Simulation summary

At the DFT-r2SCAN level, Sr$_{2}$Se$_{3}$ in I4$_{1}$md (remark: without LO-TO splitting) shows a highest-frequency Γ mode without LO–TO splitting of 261 1/cm.

According to DFT-HSE06, BaScZn$_{4}$ in Pmmm has a bulk elastic modulus of 42 GPa.

At the DFT-r2SCAN level, Mg$_{2}$HgZnS$_{4}$ in R3m shows a softest optical mode frequency at q = 0 (negative if unstable) of 27.65 1/cm, a mean clamped-ion dielectric constant of 5.072 and a n$_{∞}$ (orientational average) of 2.252.

At the SG4 level, brownmillerite Sr2In2O5 in Ima2 (+1.6% uniaxial strain along [100]) shows an energy difference ΔE with respect to the unstrained lattice of 1.112 meV per atom and an applied uniaxial stress (σ > 0 for tension) of 1.610 GPa.

According to WC, Sc$_{3}$VN$_{4}$ in Cmmm has a mean density of states in a window of roughly ±0.2 eV centred on E$_{F}$ of 0.383 states/eV per atom, a spin polarisation in the vicinity of the Fermi level of 46.42 % and a largest local magnetic moment (spin contribution) of 0.843 Bohr magnetons.

According to DFT-PBEsol, Mg$_{2}$CdZn$_{3}$Te$_{6}$ in P3m1 (biaxially strained by +2.4% in the (0001) plane) (remark: doubtful) has a mean clamped-ion dielectric constant of 7.872 and a n$_{∞}$ (orientational average) of 2.806.

At the DFT-HSE06 level, Au2CdGeS3Te in Cm (remark: doubtful: it includes the strain energy of another functional's geometry) shows a formation energy from the elements of -0.22 eV/atom.

At the DFT-r2SCAN level, TiGaAl in P-6m2 (on the lattice of ScGaAl) shows a mean density of states in a window of roughly ±0.2 eV centred on E$_{F}$ of 0.651 states/eV per atom, a Fermi velocity averaged over the Fermi surface of 3.759 10⁵ m/s, a direction-averaged Drude plasma frequency of 3.920 eV, an ω$_{p}$ (basal plane) of 2.843 eV, a Drude plasma energy ħω_p along the c axis of 5.470 eV and a ρ × λ (directional average) of 13.64 10⁻¹⁶ Ω m².

At the DFT-HSE06 level, NaHg$_{2}$GaS$_{4}$ in I-42m (in the unit cell of AgHg$_{2}$GaS$_{4}$) shows a computed VBM–CBM gap of 1.90 eV.

According to DFT-PBEsol, Sr2SSe in R3m has a computed E$_{g}$ (direct) of 2.638 eV.

At the rVV10 level, PSe$_{2}$S$_{3}$F in P1 shows a bulk elastic modulus of 16 GPa.

At the HSE06+D3(BJ) level, ReWSe3Te in P3m1 shows a formation energy from the elements of -0.30 eV/atom.